Calculated properties

Pd at the (10-12)[1-210] symmetric tilt grain boundary in hcp Ru, one solute atom per 0.69 nm² by DFT-r2SCAN (remark: not checked against measurements) => ΔE_seg,FS from substitutional bulk Ru, solute in as-cleaved position, negative if bound -0.53 eV